DFT results

r²SCAN+rVV10//rev-vdW-DF2 gives an adlayer of tmeda on Ni-terminated δ-Ni2Si(100) (axes b < a < c) (1.05 nm² cell, tmeda: tetramethylethylenediamine) (remark: not checked against measurements) an average chemisorption or physisorption energy per adsorbate at 1.0 per nm², negative if bound of -2.81 eV, an average chemisorption or physisorption energy per adsorbate at 1.9 per nm², negative if bound of -2.02 eV and an average chemisorption or physisorption energy per adsorbate at 2.9 per nm², negative if bound of -1.35 eV.